According to HSE06 (partly with r2SCAN force constants) + T-matrix and Boltzmann transport, a substitutional Zr impurity at the Si site in beta-trisilicon tetranitride (space group P6_3/m, hexagonal) (neutral, 1e20 defects/cm³) (remark: the same calculation in r2SCAN missed its lab check; this method makes the pure crystal's conductivity far too high) has a mean defect-induced phonon scattering rate at 2 THz of 3.6 ns⁻¹, a mean defect-induced phonon scattering rate at 3 THz of 87 ns⁻¹, a mean defect-induced phonon scattering rate at 4 THz of 360 ns⁻¹, a mean defect-induced phonon scattering rate at 6 THz of 150 ns⁻¹, a mean defect-induced phonon scattering rate at 8 THz of 160 ns⁻¹ and a mean defect-induced phonon scattering rate at 12 THz of 130 ns⁻¹.
According to r2SCAN+rVV10, the band of the C-H stretch of CH2 bonded to C and three Ru (the lower in wavenumber of 2 such; one mode per cell) at the reacting site before the step Et* + H* → C2H6 (earlier: C2H6 dissociates at a bond to H) on uncovered (0001) face of ruthenium (1.0 nm² cell) (remark: not checked against measurements) has a surface-normal component of the infrared intensity per cell of 4.0 km/mol.